First-principles data

We ran r²SCAN on rock-salt LuS [Fm-3m] (remark: not checked against measurements; the phonons aren't converged) and found that its ρλ at constant λ is 9.34 ×10⁻¹⁶ Ω m². We ran GGA-PBEsol on L21 Cu2ZrAl (remark: not checked against measurements) and found that its ρλ at constant λ is 12.1 ×10⁻¹⁶ Ω m². When rhombohedral trinickel carbide (r2SCAN structure) is calculated with r²SCAN, the resistivity–mean free path product for transport along a, constant-λ approximation is 11.7 ×10⁻¹⁶ Ω m², the c-axis ρ₀λ figure of merit in the constant-mean-free-path approximation is 9.01 ×10⁻¹⁶ Ω m² and the resistivity-mean free path product ρλ in the constant-λ approximation (from the orientationally averaged conductivity) is 10.6 ×10⁻¹⁶ Ω m². When orthorhombic zirconium ruthenium phosphide (r2SCAN structure, axes b < a < c) is calculated with HSE, the resistivity–mean free path product for transport along a, constant-λ approximation is 21.3 ×10⁻¹⁶ Ω m², the (ρ₀λ)_b, constant mean free path is 19.5 ×10⁻¹⁶ Ω m², the c-axis ρ₀λ figure of merit in the constant-mean-free-path approximation is 14.4 ×10⁻¹⁶ Ω m² and the resistivity-mean free path product ρλ in the constant-λ approximation (from the orientationally averaged conductivity) is 17.9 ×10⁻¹⁶ Ω m². We ran TASK on LuOs2 [P63/mmc] (remark: not checked against measurements) and found that its resistivity–mean free path product for transport along a, constant-λ approximation is 16.5 ×10⁻¹⁶ Ω m², its c-axis ρ₀λ figure of merit in the constant-mean-free-path approximation is 6.34 ×10⁻¹⁶ Ω m² and its (ρ₀λ)_avg, average over transport directions, constant mean free path is 10.8 ×10⁻¹⁶ Ω m². When V2H (divanadium hydride) [C2/m] (r2SCAN structure, axes b < a < c) is calculated with HSE (remark: the lattice has imaginary phonons at 295 K in one or more functionals), the resistivity-mean free path product ρλ in the constant-λ approximation (from the orientationally averaged conductivity) is 7.11 ×10⁻¹⁶ Ω m². We ran r2SCAN+SOC on C49 titanium disilicide (remark: not checked against measurements) and found that its resistivity–mean free path product for transport along a, constant-λ approximation is 18.8 ×10⁻¹⁶ Ω m², its (ρ₀λ)_b, constant mean free path is 42.2 ×10⁻¹⁶ Ω m², its c-axis ρ₀λ figure of merit in the constant-mean-free-path approximation is 18.2 ×10⁻¹⁶ Ω m² and its (ρ₀λ)_avg, average over transport directions, constant mean free path is 22.8 ×10⁻¹⁶ Ω m². We ran r²SCAN on Ga (elemental gallium) [Cmce] (r2SCAN structure, axes a < c < b) and found that its resistivity–mean free path product for transport along a, constant-λ approximation is 9.98 ×10⁻¹⁶ Ω m², its (ρ₀λ)_b, constant mean free path is 60.8 ×10⁻¹⁶ Ω m², its c-axis ρ₀λ figure of merit in the constant-mean-free-path approximation is 24.6 ×10⁻¹⁶ Ω m² and its resistivity-mean free path product ρλ in the constant-λ approximation (from the orientationally averaged conductivity) is 19.1 ×10⁻¹⁶ Ω m². When Na2CdSn [P63/mmc] (r2SCAN structure) is calculated with r2SCAN+SOC (remark: its Fermi surface is small, so slight doping could change this greatly), the resistivity–mean free path product for transport along a, constant-λ approximation is 168 ×10⁻¹⁶ Ω m², the c-axis ρ₀λ figure of merit in the constant-mean-free-path approximation is 721 ×10⁻¹⁶ Ω m² and the resistivity-mean free path product ρλ in the constant-λ approximation (from the orientationally averaged conductivity) is 226 ×10⁻¹⁶ Ω m². When C15 Au2Pb (r2SCAN structure) is calculated with LAK, the ρλ at constant λ is 43.6 ×10⁻¹⁶ Ω m². When B2 rhodium aluminide is calculated with GGA-PBEsol (remark: not checked against measurements), the ρλ at constant λ is 16.9 ×10⁻¹⁶ Ω m². We ran r²SCAN on WCoP [Pnma] (r2SCAN structure, axes b < a < c) and found that its resistivity–mean free path product for transport along a, constant-λ approximation is 43.1 ×10⁻¹⁶ Ω m², its (ρ₀λ)_b, constant mean free path is 14.7 ×10⁻¹⁶ Ω m², its c-axis ρ₀λ figure of merit in the constant-mean-free-path approximation is 21.2 ×10⁻¹⁶ Ω m² and its resistivity-mean free path product ρλ in the constant-λ approximation (from the orientationally averaged conductivity) is 21.7 ×10⁻¹⁶ Ω m². We ran r2SCAN+SOC on Ca3Al2Ge2 [Immm] (r2SCAN structure, axes a < b < c) and found that its resistivity–mean free path product for transport along a, constant-λ approximation is 23.2 ×10⁻¹⁶ Ω m², its (ρ₀λ)_b, constant mean free path is 31.1 ×10⁻¹⁶ Ω m², its c-axis ρ₀λ figure of merit in the constant-mean-free-path approximation is 296 ×10⁻¹⁶ Ω m² and its resistivity-mean free path product ρλ in the constant-λ approximation (from the orientationally averaged conductivity) is 38.1 ×10⁻¹⁶ Ω m². When fluorite-type PtSn2 [Fm-3m] (r2SCAN structure) is calculated with r²SCAN, the ρλ at constant λ is 14.6 ×10⁻¹⁶ Ω m². We ran GGA-PBEsol on Ba3Al2Sn2 [Immm] (r2SCAN structure, axes a < b < c) and found that its resistivity–mean free path product for transport along a, constant-λ approximation is 26.6 ×10⁻¹⁶ Ω m², its (ρ₀λ)_b, constant mean free path is 45.1 ×10⁻¹⁶ Ω m², its c-axis ρ₀λ figure of merit in the constant-mean-free-path approximation is 328 ×10⁻¹⁶ Ω m² and its resistivity-mean free path product ρλ in the constant-λ approximation (from the orientationally averaged conductivity) is 47.7 ×10⁻¹⁶ Ω m². We ran GGA-PBEsol on NiAs-type PtBi [P63/mmc] (r2SCAN structure) and found that its resistivity–mean free path product for transport along a, constant-λ approximation is 8.94 ×10⁻¹⁶ Ω m², its c-axis ρ₀λ figure of merit in the constant-mean-free-path approximation is 12.4 ×10⁻¹⁶ Ω m² and its resistivity-mean free path product ρλ in the constant-λ approximation (from the orientationally averaged conductivity) is 9.86 ×10⁻¹⁶ Ω m².